crystal & system & functional & remark & quadrupole coupling C_Q of ¹⁷O [MHz] & field-gradient asymmetry η \\
\hline
reduced-density amorphous InGaZnO4 (ρ = 5.53 g cm⁻³) & O atom (bonded to 2 Ga and 1 Zn; 2.80 Å from the defect) at an O vacancy holding one H (charge -1; as H on metal; the missing O was bonded to 3 In and 1 Ga; nearest metals Ga at 2.0 Å, In at 2.2 Å, In at 2.3 Å, In at 2.7 Å and In at 3.0 Å) & DFT (r2SCAN) & such values missed their lab check; a learned potential made the glass; metals trap two of the electrons, and in HSE06 such forms are almost never as stable as charge +1 & 4.91 & 0.62 \\